Calculated properties

| Compound | Symmetry | Theory | Result |
|---|---|---|---|
| orthorhombic WNi10Cu6Al | Pmm2 | r2SCAN meta-GGA | crystal density 9.75 g cm⁻³; energy relative to competing phases 62 meV per atom; cohesive energy (E_coh) 4.58 eV per atom; total DOS at the Fermi energy 0.67 per eV per atom |
| Cu2Ga | R3m | DFT (PBEsol) | crystal density 8.68 g cm⁻³; total DOS at the Fermi energy 0.18 per eV per atom |
| triclinic Gd8AuGa7O24 | P-1 | r2SCAN meta-GGA | crystal density 8.35 g cm⁻³; energy relative to competing phases 80 meV per atom; cohesive energy (E_coh) 5.86 eV per atom |
| monoclinic La2CeYTi2O10 | Pm | DFT (PBEsol) | crystal density 5.48 g cm⁻³; total DOS at the Fermi energy 0.38 per eV per atom |
| trigonal Sn3GeS8 | P-3m1 | r2SCAN+rVV10 | crystal density 4.26 g cm⁻³; energy relative to competing phases 46 meV per atom; cohesive energy (E_coh) 3.70 eV per atom |
| monoclinic Hf4Ta2TlB8Bi | C2/c | r2SCAN meta-GGA | crystal density 11.29 g cm⁻³; energy relative to competing phases 78 meV per atom; cohesive energy (E_coh) 6.73 eV per atom; total DOS at the Fermi energy 0.18 per eV per atom |
| monoclinic Hf2Ta2N5 | C2/m | r2SCAN meta-GGA | crystal density 12.38 g cm⁻³; energy relative to competing phases 69 meV per atom; cohesive energy (E_coh) 7.39 eV per atom; total DOS at the Fermi energy 0.26 per eV per atom |
| tetragonal Zn3In3As4Te2 | P-4m2 | r2SCAN+rVV10 | crystal density 5.63 g cm⁻³; energy relative to competing phases 43 meV per atom; cohesive energy (E_coh) 2.87 eV per atom; total DOS at the Fermi energy 0.28 per eV per atom |